Computed values

With r²SCAN, we obtain for SnSiGe (space group Cm) a volume of 25.5 Å³/atom. Calculations on a neutral Cd-on-Hg antisite in Cd2HgSe3 (space group P3m1) (24-atom cell, from the pure elements) with r2SCAN+D3(BJ) (remark: doubtful: it includes the strain energy of another functional's geometry) yield a formation energy of -1.01 eV. Calculations on ordered Sc₀.₅In₀.₅N (space group P4/mmm, No. 123) with r²SCAN yield an elastic constant C33 of 316.1 GPa, an elastic constant C44 of 142.0 GPa, a Poisson's ratio (Hill average) of 0.237, a longitudinal speed of sound in a polycrystal of 7.533 km/s, a transverse speed of sound in a polycrystal of 4.424 km/s and an elastic Debye temperature of 636.9 K. Calculations on a (001)-oriented surface of GeSi₂ (space group C2/c, No. 15) (9.7 Å slab, dangling bonds saturated with H) with HSE06@PBE yield an electron affinity of 3.47 eV. With PBE, we obtain for a Ga atom occupying a Pt lattice site (site 2 of 3) in IrPt₃Si₄ (space group Pm, No. 6) (8.33% Ga doping) a density of states within about 0.4 eV of the Fermi level of 0.247 states/eV per atom. With PBEsol, we obtain for the (11-20) surface of HfN (space group P63mc) (6.9 Å film) a mean distance to the nearest neighbour of 2.038 Å, a distance between the film's outermost nuclei of 5.132 Å and a shortest distance between two atoms of 2.013 Å. With PBEsol, we obtain for a Pb atom occupying a Li lattice site in LiCl (space group R3̄m, No. 166) (biaxial ε∥ = +1% on (111), doping level 1/16) a net spin moment of the cell of 1 μB and a largest spin moment on one atom of 0.180 μB. Calculations on a (100)-oriented surface of Li₂HfO₃ (space group C2/m, No. 12) (thickness t = 4.7 Å) with MACE-MPA-0 (machine-learned potential) yield a surface energy of 0.56 J/m2. Calculations on a free-standing 2D crystal of NiP₂SnSe₆ (space group C2, No. 5) (2-layer slab) with rev-vdW-DF2 yield a largest spin moment on one atom of 1.012 μB. Calculations on ordered Ga₀.₅Al₀.₅P₀.₅Sb₀.₅ (space group P3m1, No. 156) with PBE (remark: without LO-TO splitting) yield a highest zone-center phonon frequency of 405 cm-1. With r²SCAN, we obtain for a neutral W vacancy in ordered W₀.₅Mo₀.₅Se₂ (space group P6̄m2, No. 187) (periodic cell with 24 atoms) (remark: doubtful: the moment doesn't fit the electron count, so bands are partly filled on this k-mesh) a theoretical gap between filled and empty levels of 0.000 eV. With PBEsol, we obtain for the (11-20) surface of SnGeSSe (space group R3m) (6.0 Å film) a theoretical smallest direct gap of 0.642 eV.